1. TaAu2AgTe4 (Pma2), H interstitial (H_i): the study of a defect (r²SCAN+rVV10, against HSE06's band edges) defect's formation energy in mid-gap, under the growth that favours it 1.13 eV